Computed values

PET-MAD-S 1.6 (machine-learned potential) predicts that InGa2AlSb4 (R3m) (+3% biaxial strain in the (0001) plane, other dimensions held) has a strain energy of 18.67 meV atom⁻¹ and an average in-plane stress (σ_xx + σ_yy)/2 (tensile > 0) of 3.076 GPa.